Calculated properties

| compound | space group | system | theory | remark | result |
|---|---|---|---|---|---|
| C | Fd-3m | point defect Li(C), charge +1, 2 unpaired electrons, Li relaxed off the site, no free-carrier scattering | PBEsol (partly with r²SCAN force constants) + T-matrix and Boltzmann transport | the same calculation in r2SCAN missed its lab check on dopants that give free carriers; leaves out scattering by the defect's spin or reorientation; from a small supercell, whose images affect the defect strongly; rough, as a distortion around the defect is nearly unstable | lattice thermal conductivity (LTC) with 1 × 10^17 defects/cm^3 at T = 300 K 2300 W/(m K); lattice thermal conductivity at 300 K for a defect concentration of 1 × 10¹⁸ cm⁻³ 2170 W/(m K); kL (300 K, defect conc. 1e19 cm⁻³) 1520 W/(m K); lattice thermal conductivity (LTC) with 1 × 10^20 defects/cm^3 at T = 300 K 615 W/(m K); 300 K lattice thermal conductivity at a defect density of 1E21 cm-3 208 W/(m K) |
| Ge | - | point defect As(Ge), charge +1, no free-carrier scattering | PBEsol (partly with r²SCAN force constants) + T-matrix and Boltzmann transport | the same calculation in r2SCAN missed its lab check on dopants that give free carriers; the host's gap nearly or wholly closes in this functional | lattice thermal conductivity (LTC) with 1 × 10^17 defects/cm^3 at T = 300 K 49.9 W/(m K); lattice thermal conductivity at 300 K for a defect concentration of 1 × 10¹⁸ cm⁻³ 49.9 W/(m K); kL (300 K, defect conc. 1e19 cm⁻³) 49.7 W/(m K); lattice thermal conductivity (LTC) with 1 × 10^20 defects/cm^3 at T = 300 K 48.0 W/(m K); 300 K lattice thermal conductivity at a defect density of 1E21 cm-3 39.7 W/(m K) |
| aluminum nitride AlN | - | point defect Pb(Al), charge -1, no free-carrier scattering, 1e20 defects/cm³, averaged over directions | r²SCAN + T-matrix and Boltzmann transport | this method missed its lab check on dopants that give free carriers; the defect's scattering is probably a little low | LTC at 300 K with a 20 nm boundary MFP 26.8 W/(m K); LTC at 300 K with a 100 nm boundary MFP 51.2 W/(m K); LTC at 300 K with a 1000 nm boundary MFP 70.4 W/(m K) |
| gallium arsenide GaAs | - | point defect Co(Ga), charge -1, 3 unpaired electrons, no free-carrier scattering, 1e20 defects/cm³ | PBEsol (partly with r²SCAN force constants) + T-matrix and Boltzmann transport | the same calculation in r2SCAN missed its lab check on dopants that give free carriers; leaves out scattering by the defect's spin or reorientation; the change in the bonds probably reaches beyond the atoms calculated | lattice thermal conductivity at 300 K with defect scattering from the mass difference only 35.6 W/(m K) |
| Si | - | point defect Pt(i), neutral | r²SCAN + T-matrix and Boltzmann transport | this method missed its lab check; rough, as an atom is too loosely held to be harmonic | lattice thermal conductivity (LTC) with 1 × 10^17 defects/cm^3 at T = 300 K 163 W/(m K); lattice thermal conductivity at 300 K for a defect concentration of 1 × 10¹⁸ cm⁻³ 153 W/(m K); kL (300 K, defect conc. 1e19 cm⁻³) 119 W/(m K); lattice thermal conductivity (LTC) with 1 × 10^20 defects/cm^3 at T = 300 K 50.9 W/(m K) |
| zinc indium gallium oxide ZnInGaO4 | R3m | point defect P(In), ordered model, charge +2, no free-carrier scattering, averaged over directions | HSE06 (partly with r²SCAN force constants) + T-matrix and Boltzmann transport | the same calculation in r2SCAN missed its lab check on dopants that give free carriers; the defect's scattering is probably a little low; the real, disordered material conducts heat much less well | lattice thermal conductivity (LTC) with 1 × 10^17 defects/cm^3 at T = 300 K 25.4 W/(m K); lattice thermal conductivity at 300 K for a defect concentration of 1 × 10¹⁸ cm⁻³ 25.3 W/(m K); kL (300 K, defect conc. 1e19 cm⁻³) 24.5 W/(m K); lattice thermal conductivity (LTC) with 1 × 10^20 defects/cm^3 at T = 300 K 19.9 W/(m K); 300 K lattice thermal conductivity at a defect density of 1E21 cm-3 11.0 W/(m K) |
| β-SiC | - | point defect Ta(i), charge +3, no free-carrier scattering | HSE06 (partly with r²SCAN force constants) + T-matrix and Boltzmann transport | the same calculation in r2SCAN missed its lab check on dopants that give free carriers; the defect's scattering is probably a little low; may not be converged in the phonon mesh; rough, as it's largely extrapolated to long waves; from a small supercell, whose images affect the defect strongly; rough, as a distortion around the defect is nearly unstable | 300 K lattice thermal conductivity at a defect density of 1E21 cm-3 30.1 W/(m K) |
| indium phosphide InP | - | point defect B(P), charge -2, no free-carrier scattering, 1e20 defects/cm³ | r²SCAN + T-matrix and Boltzmann transport | this method missed its lab check on dopants that give free carriers; the defect's scattering is probably a little low | LTC at 300 K with the defect modelled solely by changes in interatomic force constants 38.2 W/(m K) |